Simulation summary

Within GGA-PBEsol, a neutral Ti antisite on the Zn site (Ti(Zn)) in Sc2TiZnN (P4/mmm, no. 123) (30-atom cell) is found to have a density of electronic states g(E) within roughly 0.4 eV on either side of the Fermi level of 0.785 states/eV per atom.